Computed values

compound  system  method  remark  Bader charge of C (ground state) [e]  Bader charge of C (with the core hole, counting its charge) [e]  adsorbate's gain of Bader electrons with the core hole (which overstates the charge transfer)
α-cristobalite SiO2(101) with 4.9 Si-H per nm²  C atom (in C5H9O2; bonded to H and 2 C) of reacted acetylacetone (enol) (turned into C5H9O2 (with H from the slab, on Si)), coverage 0.61 per nm²  r²SCAN on r²SCAN+rVV10 geometries  other products may be lower  0.15  -1.20  0.07